First-principles data

tetragonal Fe3Al5(110) slab (P4/mmm), d_slab = 6.2 Å / r²SCAN (remark: doubtful) / specific surface energy 1.74 J m-2